Within HSE06 hybrid DFT, BaLa₂TiO₆ (R3) is found to have a calculated VBM–CBM gap of 5.01 eV.